Simulation summary

| Compound | Symmetry | System | Method | Remark | Electronic DOS in a window of about ±0.4 eV centered on the Fermi energy [states/eV per atom] |
|---|---|---|---|---|---|
| infinite-layer CuSrO2 | P4/mmm, tetragonal | Sb substitutional on Cu, 25% Sb substitution | r2SCAN+SOC | doubtful: the average over energy may be far from the value at the Fermi level itself, and can even change the other way | 0.161 |